Simulation summary

## KNa₄CuO₂Se (space group P4/mmm, tetragonal), [001] axis strained uniaxially by +1.5%
DFT-HSE06 results
computed band-gap energy: 2.8 eV